[DFT (r2SCAN)] Hf5C4N in C2/m: electronic density of states near the Fermi level (within about 0.4 eV) = 0.145 states/eV per atom
[HSEsol] alpha-WP2: electronic density of states near the Fermi level (within about 0.4 eV) = 0.199 states/eV per atom
[DFT (LDA)] ScCu4P2 in P42/mnm: electronic density of states near the Fermi level (within about 0.4 eV) = 0.262 states/eV per atom
[DFT (r2SCAN)] HfSi2 in C2/c, Ni substituting for Hf, 1 in 10: electronic density of states near the Fermi level (within about 0.4 eV) = 0.225 states/eV per atom
[DFT (r2SCAN)] W7Mo5 in Cmmm, vanadium at the W position (site 2 of 3), 1 in every 14 substituted: electronic density of states near the Fermi level (within about 0.4 eV) = 0.498 states/eV per atom
[HISS] MnRuFeAl in R3m, neutral Ru antisite on the Mn site, 32-atom simulation cell: electronic density of states near the Fermi level (within about 0.4 eV) = 0.283 states/eV per atom, DOS spin polarization near E_F = -4.18 %, total spin moment m_s of the cell = 16.77 Bohr magnetons, maximum atom-resolved spin moment = 4.091 Bohr magnetons
[DFT (r2SCAN)] TiNi5Si in P4/mmm, Co at the Ni position (12-fold site), 1 in every 20 substituted: electronic density of states near the Fermi level (within about 0.4 eV) = 0.217 states/eV per atom
[vdW-DF-C09] Mg4LaIr2 in P4_2/mnm: electronic density of states near the Fermi level (within about 0.4 eV) = 0.407 states/eV per atom
[DFT (PBEsol)] CaLaFe2O6 in Pmn2_1, Sc at the La position, 1 in every 4 substituted: electronic density of states near the Fermi level (within about 0.4 eV) = 0.470 states/eV per atom, DOS spin polarization near E_F = -55.54 %, total spin moment m_s of the cell = 25.95 Bohr magnetons, maximum atom-resolved spin moment = 2.684 Bohr magnetons
[v2-sregTM] Hf4InN in P2/m, Sn at the Hf position (site 3 of 5), x_Sn = 12.5% (remark: doubtful: the average over energy may be far from the value at the Fermi level itself, and can even change the other way): electronic density of states near the Fermi level (within about 0.4 eV) = 0.534 states/eV per atom
[r2SCAN+D3(BJ)-ATM+SOC] BaPtBi in P-6m2, neutral Pt antisite on the Bi site, 24-atom simulation cell: electronic density of states near the Fermi level (within about 0.4 eV) = 0.640 states/eV per atom
[DFT (PBEsol)] Zr6NbRh5 in C2/m: electronic density of states near the Fermi level (within about 0.4 eV) = 0.758 states/eV per atom
[r2SCAN+rVV10] B2 RuAl, Bi at the Ru position, 1 in every 16 substituted: electronic density of states near the Fermi level (within about 0.4 eV) = 0.557 states/eV per atom
[DFT (PBEsol)] LaAu4ZnAl2 in R-3m, Sn at the Zn position, 1 in every 4 substituted: electronic density of states near the Fermi level (within about 0.4 eV) = 0.412 states/eV per atom
[DFT (PBEsol)] Hf4MnRh3 in P4/mmm, Co at the Rh position (next to 8 Hf and 6 Rh), 1 in every 12 substituted: electronic density of states near the Fermi level (within about 0.4 eV) = 0.697 states/eV per atom, DOS spin polarization near E_F = -0.12 %, maximum atom-resolved spin moment = 0.888 Bohr magnetons
[r2SCAN+SOC] Sr3Si5 in P31m: electronic density of states near the Fermi level (within about 0.4 eV) = 0.290 states/eV per atom
[SCAN+rVV10] ordered Ge0.4Si0.6C in Imm2: electronic density of states near the Fermi level (within about 0.4 eV) = 0.119 states/eV per atom
[SG4] Ba3Mg2Al7 in C2/m: electronic density of states near the Fermi level (within about 0.4 eV) = 0.456 states/eV per atom
[MS2] TiNiGe in P31m, neutral Ge vacancy (next to 3 Ni and 6 Ti), 27-atom cell: electronic density of states near the Fermi level (within about 0.4 eV) = 0.756 states/eV per atom
[DFT (LDA)] ScRh3B4 in P6_3/m: electronic density of states near the Fermi level (within about 0.4 eV) = 0.192 states/eV per atom
[DFT (PBEsol)] PdCo2NiGe2 in P3m1, Pt at the Ni position, 1 in every 6 substituted: electronic density of states near the Fermi level (within about 0.4 eV) = 0.757 states/eV per atom, DOS spin polarization near E_F = -11.72 %, maximum atom-resolved spin moment = 0.437 Bohr magnetons
[AM05] Sn3Te in P4/mmm, Sb at the Sn position (next to 4 Sn and 2 Te), 1 in every 24 substituted: electronic density of states near the Fermi level (within about 0.4 eV) = 0.459 states/eV per atom
[hybrid DFT (HSE06)] TaWSe3Te in P3m1, neutral Te antisite on the W site (next to 6 Se), 36-atom simulation cell (remark: doubtful: the cells may differ in a second way, such as a distortion that only some of them made, so their differences needn't come from the stated change): electronic density of states near the Fermi level (within about 0.4 eV) = 0.297 states/eV per atom
[DFT (PBEsol)] Pd2Ag7 in P-62m, neutral Pd vacancy, 27-atom simulation cell: electronic density of states near the Fermi level (within about 0.4 eV) = 0.293 states/eV per atom